Simulation summary

- HfNbN$_2$ in P4/mmm, no. 123: RPBE average DOS within approximately ±0.2 eV of the Fermi level 0.458 states/eV per atom